When SnSiO4 [Cmmm] (on the lattice of TiSiO4) is calculated with GGA-PBEsol, the average nearest-neighbour interatomic distance is 1.790 Å and the ⟨dNN⟩ (Sn site, 6-fold coordination) is 1.986 Å.
When Hf2Ru2AsP [No. 174] (+2% equibiaxial strain in (0001), other strain components zero) is calculated with LDA, the average nearest-neighbour interatomic distance is 2.544 Å, the shortest P nearest-neighbour distance is 2.436 Å and the maximum distance from P to its first-shell neighbors is 2.736 Å.
When CuIn2Al3O8 [No. 8] (+1.6% equibiaxial strain in (001), other strain components zero) is calculated with GGA-PBE, the average nearest-neighbour interatomic distance is 1.921 Å, the shortest In nearest-neighbour distance is 2.152 Å and the maximum distance from In to its first-shell neighbors is 2.357 Å.
We ran r²SCAN+D3(BJ) on orthorhombic silicon(IV) selenide (+3% equibiaxial strain in (100), other strain components zero) and found that its average nearest-neighbour interatomic distance is 2.293 Å, its shortest Si nearest-neighbour distance is 2.293 Å and its maximum distance from Si to its first-shell neighbors is 2.293 Å.
We ran GGA-PBEsol on zinc germanium dinitride (ZnGeN2) [No. 156] (lattice parameters set to ZnSiN2 values) and found that its average nearest-neighbour interatomic distance is 1.833 Å.
When TiMo3N4 [No. 187] (+1.6% strain along the [11-20] axis, no transverse cell relaxation) is calculated with GGA-PBEsol, the average nearest-neighbour interatomic distance is 2.136 Å, the shortest Mo nearest-neighbour distance is 2.122 Å and the maximum distance from Mo to its first-shell neighbors is 2.228 Å.
When BaSr2Ti3O9 [No. 65] (+2% equibiaxial strain in (001), other strain components zero) is calculated with GGA-PBEsol, the average nearest-neighbour interatomic distance is 2.144 Å, the shortest Ba nearest-neighbour distance is 2.831 Å and the maximum distance from Ba to its first-shell neighbors is 2.880 Å.
We ran GGA-PBEsol on ZrPdNi2Si4 [No. 6] (+4.5% equibiaxial strain in (001), other strain components zero) and found that its average nearest-neighbour interatomic distance is 2.415 Å, its shortest Zr nearest-neighbour distance is 2.769 Å and its maximum distance from Zr to its first-shell neighbors is 3.361 Å.
We ran GGA-PBEsol on a nanosheet of SbNbC2 and found that its average nearest-neighbour interatomic distance is 2.083 Å, its thickness t measured between outermost atomic centres is 3.641 Å, its a-axis lattice constant is 3.375 Å and its ⟨dNN⟩ (Nb site, 4-fold coordination) is 2.036 Å.
We ran GGA-PBE on NiRu [No. 123] (lattice parameters set to NiFe values) and found that its average nearest-neighbour interatomic distance is 2.510 Å and its ⟨dNN⟩ (Ru site, 12-fold coordination) is 2.518 Å.
When NiPt [R-3m] (+3% shear strain between [0001] and [11-20]) is calculated with GGA-PBE, the average nearest-neighbour interatomic distance is 2.608 Å, the shortest Ni nearest-neighbour distance is 2.608 Å and the maximum distance from Ni to its first-shell neighbors is 2.714 Å.
When SnGe3 [No. 187] (+2% equibiaxial strain in (0001), other strain components zero) is calculated with r²SCAN, the average nearest-neighbour interatomic distance is 2.519 Å, the shortest Sn nearest-neighbour distance is 2.629 Å and the maximum distance from Sn to its first-shell neighbors is 2.863 Å.